First-principles data

the reaction ZrCpCl2* → ZrCpCl* + Cl* on Si-terminated ZrSi2(021) (axes c < a < b)
functional: rev-vdW-DF2
Zr-Cl distance in the transition state (breaking bond): 3.54 Å
magnitude of the transition state's imaginary frequency (rigid slab): 103 cm-1
net Bader charge on the adsorbate in the transition state: -0.14 e
zero-point correction to the forward barrier: -0.02 eV